DFT results

## ZnCoSe2 [P-4m2, tetragonal]
r2SCAN meta-GGA results
energy of formation: -0.57 eV/atom